Calculated properties

Calculations on the reaction Ru(chd)(CO)3 → C9H7O3Ru* + H* (by C-H scission, on the surface's metal atoms; Ru(chd)(CO)3 = tricarbonyl(1,3-cyclohexadiene)ruthenium) at a full inhibitor layer of butylphosphonic acid (bound by BuPO3H2 → PC4H10O3* + ½ H2; 5.6 per nm²), less one molecule per cell, on bare TiN(100) surface (1.78 nm² of surface per supercell) with rev-vdW-DF2//r2SCAN+rVV10 (remark: not checked against measurements; from a constrained structure, not a true saddle) yield a transition-state energy referenced to the reactants at infinite separation of 3.40 eV, an activation barrier from the adsorbed state of 3.87 eV and a change in transition-state energy due to the inhibitor (inhibited − uninhibited, most favorable site on each) of 3.26 eV.
Calculations on Rh on Ge's site in diamond-cubic Ge (Fd-3m) with DFT-r2SCAN yield a net atomic charge of Rh from Bader analysis, defect charge state +1 of -0.45 e, a net atomic charge of Rh from Bader analysis, defect charge state 0 of -0.51 e and a net atomic charge of Rh from Bader analysis, defect charge state -1 of -0.56 e.
Calculations on one Pb atom on suspended single-layer h-BN with a double vacancy (at its final position after adsorption) with r2SCAN+rVV10 yield a Bader partial charge of lead of 1.01 e, a m_Hirshfeld(Pb) of 0.00 μB, a M_tot of 0 μB and a minimum Pb–N distance of 2.18 Å.
With DFT-r2SCAN, we obtain for an O atom (bonded to 2 In and 2 Zn; 2.95 Å from the defect) at an O vacancy (charge 0; the missing O was bonded to 2 In and 1 Ga; nearest metals Ga at 1.1 Å, In at 2.0 Å, In at 3.0 Å, Zn at 3.2 Å and In at 3.6 Å) in melt-quenched amorphous InGaZnO₄ (quench rate 270 K/ps) (remark: such values missed their lab check; a learned potential made the glass; includes a lasting rearrangement of the glass) an oxygen-17 quadrupolar coupling C_Q of 2.10 MHz and a ηQ of 0.86.
With PBEsol on r2SCAN+rVV10 geometries, we obtain for a free-standing (211) film of 5 cation layers cut from antipolar orthorhombic (Pbca) HfO2 (indexed on a 10.0 × 5.2 × 5.0 Å cell, at -1.5% biaxial strain, bare) (remark: not checked against measurements) a surface energy σ (mean of both faces, relative to the equally strained crystal) of 1.22 J m⁻², an energy relative to the unstrained bulk monoclinic (P21/c) phase of 392.6 meV per cation, an E_bulk(parent crystal, same strain) − E_bulk(monoclinic P21/c, unstrained) of 63.4 meV per cation and an absolute electrostatic potential energy difference between the vacuum regions on either side of the slab of 0.00 eV.
Calculations on the reaction RuO4* → RuO3* + O* on Ru(0001) precovered with 5.9 NH per nm² (1.02 nm² cell) with optB88-vdW//rev-vdW-DF2 (remark: the same calculation in rev-vdW-DF2 missed its lab check on clean surfaces' barriers; an adsorbed state may be short-lived) yield an activation energy from the adsorbed reactant of 0.03 eV.
Calculations on an O atom (bonded to 2 In and 2 Zn; 3.92 Å from the defect) at an O vacancy holding one H (charge -1; as H on metal; the missing O was bonded to 1 In, 1 Ga and 2 Zn; nearest metals Zn at 1.6 Å, In at 1.6 Å, Zn at 2.1 Å, Zn at 2.4 Å and Ga at 2.9 Å) in amorphous In-Ga-Zn oxide (In:Ga:Zn = 1:1:4) with DFT-r2SCAN (remark: such values missed their lab check; a learned potential made the glass; it may ionize in a larger cell; metals trap two of the electrons, and in HSE06 such forms are almost never as stable as charge +1) yield an oxygen-17 quadrupolar coupling C_Q of -4.13 MHz and a ηQ of 0.79.
Calculations on a Si(As) center in cubic In₃AlAs₄ (P4̄3m) (atomically ordered alloy, each species in equilibrium with its pure elemental phase) with rev-vdW-DF2 with HSE06 band edges (remark: not checked against measurements) yield a formation energy with the Fermi level at midgap of 1.54 eV and a q minimizing the formation energy E_f(q) at EF = Eg/2 above the VBM of -1 e.